First-principles data

r2SCAN+rVV10, for its lowest face run on cesium zirconium nitride CsZr5N6 (space group #164) finished: WF = 2.28 eV